First-principles data

Within the study of a defect in HSE06 (with r2SCAN's lattice and size correction), V on Sr's site in Sr7W4O19 (C2/m) is found to have a HSE06 trap depth of the deepest defect level, relative to the nearest band edge of 1.96 eV.